Computed values

crystal	symmetry	functional	result
Sr2PtAl	R3m	r²SCAN+rVV10	unscreened Drude plasma frequency ħω_p 4.15 eV; smallest principal Drude plasma energy ħω_p 3.06 eV; lowest plasmon frequency 6.98 eV; plasmonic figure of merit −ε′/ε″ at 633 nm 0.85; solar absorptivity of the opaque material 38 %; VLT (10 nm film) 51 %
AgPdBa2	Fm-3m, no. 225	r2SCAN meta-GGA	unscreened Drude plasma frequency ħω_p 4.43 eV; lowest plasmon frequency 1.15 eV; onset of interband transitions 1.37 eV; width Δ(ħω) of the transparency band above the plasmon 0.22 eV; solar absorptivity of the opaque material 51 %; VLT (10 nm film) 26 %